Crystal; Symmetry; System; Theory; Remark; Result; measured
MgMn4S6; R-3; -1.2% equibiaxial strain in (0001); DFT-PBE; -; "near-Fermi-level density of states (DOS, window half-width ≈ 0.4 eV) 0.561 states/eV per atom; spin polarisation of the electronic states near the Fermi level -1.65 %; max. atomic spin moment ms 3.160 μB"; -
Chevrel phase Mo6InS8; -; -1.5% equibiaxial strain in (0001); GFN1-xTB (tight binding); -; "near-Fermi-level density of states (DOS, window half-width ≈ 0.4 eV) 0.690 states/eV per atom; total energy per atom referenced to zero strain 3.752 meV/atom; average in-plane normal stress (+ tensile, − compressive) -2.634 GPa"; -
CrTaC2; R-3m; nonmagnetic calculation; DFT-PBEsol; doubtful; near-Fermi-level density of states (DOS, window half-width ≈ 0.4 eV) 0.741 states/eV per atom; -
TaW2N3; P-6m2; -1% uniaxial strain along [0001]; DFT-PBEsol; -; "near-Fermi-level density of states (DOS, window half-width ≈ 0.4 eV) 0.380 states/eV per atom; total energy per atom referenced to zero strain 2.161 meV/atom; uniaxial tensile stress (negative in compression) -6.497 GPa"; -
CoNiSi4; C2/m; -1.5% biaxial strain in the (010) plane; DFT (LDA); -; "near-Fermi-level density of states (DOS, window half-width ≈ 0.4 eV) 0.175 states/eV per atom; total energy per atom referenced to zero strain 6.300 meV/atom; average in-plane normal stress (+ tensile, − compressive) -5.706 GPa"; -
MnCoNi2; Pmm2; -3% equibiaxial strain in (001); DFT-PBEsol; -; "near-Fermi-level density of states (DOS, window half-width ≈ 0.4 eV) 1.285 states/eV per atom; spin polarisation of the electronic states near the Fermi level 26.27 %; max. atomic spin moment ms 2.792 μB; average in-plane normal stress (+ tensile, − compressive) -10.15 GPa"; -
Cu2CdSnO4; P312; +3% biaxial strain in the (10-10) plane, other dimensions held; DFT (r2SCAN); -; near-Fermi-level density of states (DOS, window half-width ≈ 0.4 eV) 0.169 states/eV per atom; -
Ta3VTe8; P3m1; -; PBE+D3(BJ); -; "near-Fermi-level density of states (DOS, window half-width ≈ 0.4 eV) 0.670 states/eV per atom; spin polarisation of the electronic states near the Fermi level -5.94 %; max. atomic spin moment ms 0.805 μB"; -
Ni2TeCS2; P21; -; DFT (LDA); -; near-Fermi-level density of states (DOS, window half-width ≈ 0.4 eV) 0.558 states/eV per atom; -
Mn3AlC; Pm-3m; ferromagnetic (111) planes stacked antiferromagnetically; TPSS; -; "near-Fermi-level density of states (DOS, window half-width ≈ 0.4 eV) 0.769 states/eV per atom; max. atomic spin moment ms 1.644 μB"; Mn3AlC (perovskite type, Pm-3m): ordered moment 1.25 μB (for Mn)
Au3In5Sn3Sb; Amm2; +1.5% equibiaxial strain in (001); DFT-PBE; -; near-Fermi-level density of states (DOS, window half-width ≈ 0.4 eV) 0.427 states/eV per atom; -
CaRuO3; Pnma; under uniaxial strain of +1.6% in the [100] direction, other dimensions fixed; DFT-PBEsol; -; "near-Fermi-level density of states (DOS, window half-width ≈ 0.4 eV) 0.621 states/eV per atom; spin polarisation of the electronic states near the Fermi level -19.61 %; max. atomic spin moment ms 0.793 μB; total energy per atom referenced to zero strain 2.418 meV/atom; uniaxial tensile stress (negative in compression) 4.388 GPa"; -
NaMgPO3; C2/c; keeping the NaMgBO3 lattice; DFT-PBEsol; -; near-Fermi-level density of states (DOS, window half-width ≈ 0.4 eV) 0.178 states/eV per atom; -
La3Ti2AlO9; P4/mmm; -1% equibiaxial strain in (100); DFT (r2SCAN); -; "near-Fermi-level density of states (DOS, window half-width ≈ 0.4 eV) 0.308 states/eV per atom; total energy per atom referenced to zero strain 3.088 meV/atom; average in-plane normal stress (+ tensile, − compressive) -4.204 GPa"; -
Mn2GaAl; Pmmm; ferromagnetic (100) planes stacked antiferromagnetically; DFT (r2SCAN); -; "near-Fermi-level density of states (DOS, window half-width ≈ 0.4 eV) 0.654 states/eV per atom; max. atomic spin moment ms 3.123 μB"; -
CaMg4Nd; R3m; -; DFT-PBEsol; doubtful; near-Fermi-level density of states (DOS, window half-width ≈ 0.4 eV) 2.194 states/eV per atom; -
TiRuO4; P-421m; -1% equibiaxial strain in (100); TPSS; -; near-Fermi-level density of states (DOS, window half-width ≈ 0.4 eV) 0.492 states/eV per atom; -
Hf5Zr2C7; C2/m; -; DFT (LDA); -; near-Fermi-level density of states (DOS, window half-width ≈ 0.4 eV) 0.151 states/eV per atom; -
NbRu4MoC6; P-6m2; +4.5% uniaxial strain parallel to [0001]; DFT-PBEsol; -; "near-Fermi-level density of states (DOS, window half-width ≈ 0.4 eV) 0.542 states/eV per atom; total energy per atom referenced to zero strain 39.06 meV/atom; uniaxial tensile stress (negative in compression) 28.16 GPa"; -
TiN; I4/mmm; at 10 GPa; DFT-PBE; -; near-Fermi-level density of states (DOS, window half-width ≈ 0.4 eV) 0.386 states/eV per atom; -
Nb4S5Se3; P3m1; +1% biaxial strain in the (0001) plane; PBE+D3(BJ); doubtful; near-Fermi-level density of states (DOS, window half-width ≈ 0.4 eV) 0.700 states/eV per atom; -
Hf3Nb4C3N4; Cm; +0.5% uniaxial strain along [010]; DFT-PBEsol; -; "near-Fermi-level density of states (DOS, window half-width ≈ 0.4 eV) 0.334 states/eV per atom; total energy per atom referenced to zero strain 0.348 meV/atom; uniaxial tensile stress (negative in compression) 2.159 GPa"; -
CoNi3Si8; Pmmm; -1.5% biaxial strain in the (001) plane; DFT (r2SCAN); -; "near-Fermi-level density of states (DOS, window half-width ≈ 0.4 eV) 0.143 states/eV per atom; total energy per atom referenced to zero strain 6.871 meV/atom; average in-plane normal stress (+ tensile, − compressive) -5.955 GPa"; -
Ag5InPO6; P312; on the lattice of Ag5InAsO6; LAK; -; near-Fermi-level density of states (DOS, window half-width ≈ 0.4 eV) 0.150 states/eV per atom; -
NbMoGe2Si2; Pm; +0.75% equibiaxial strain in (001); DFT (r2SCAN); -; "near-Fermi-level density of states (DOS, window half-width ≈ 0.4 eV) 0.317 states/eV per atom; total energy per atom referenced to zero strain 1.833 meV/atom; average in-plane normal stress (+ tensile, − compressive) 2.570 GPa"; -
Nb2CN; Pm; -; DFT-PBEsol; -; near-Fermi-level density of states (DOS, window half-width ≈ 0.4 eV) 0.384 states/eV per atom; -
Mo5Ge3; P63/mcm; -; DFT-PBE; -; near-Fermi-level density of states (DOS, window half-width ≈ 0.4 eV) 0.870 states/eV per atom; -
MoB2; P63/mmc; -; DFT-PBEsol; -; "near-Fermi-level density of states (DOS, window half-width ≈ 0.4 eV) 0.280 states/eV per atom; Hill shear modulus 232.6 GPa; Hill-averaged Young's modulus 560.3 GPa; elastic tensor component C11 594.5 GPa; elastic tensor component C12 144.8 GPa; elastic tensor component C13 167.7 GPa"; MoB2 (phase not stated): Young's modulus 569 GPa
TaCuAl10; R-3; -; DFT-PBE; -; near-Fermi-level density of states (DOS, window half-width ≈ 0.4 eV) 0.426 states/eV per atom; -
Ti3CN2; C2/m; -3% equibiaxial strain in (001); LDA (VWN); -; near-Fermi-level density of states (DOS, window half-width ≈ 0.4 eV) 0.331 states/eV per atom; -
Hf8C3N3; C2/m; +2% biaxial strain parallel to (001), zero out-of-plane strain; optB88-vdW; -; near-Fermi-level density of states (DOS, window half-width ≈ 0.4 eV) 0.448 states/eV per atom; -
η-Fe5Si3; -; -; DFT (r2SCAN); -; "near-Fermi-level density of states (DOS, window half-width ≈ 0.4 eV) 0.659 states/eV per atom; spin polarisation of the electronic states near the Fermi level -59.21 %; max. atomic spin moment ms 2.272 μB"; ordered moment 1.55 μB (Mn5Si3 type, for Fe, other of two inequivalent Fe sites)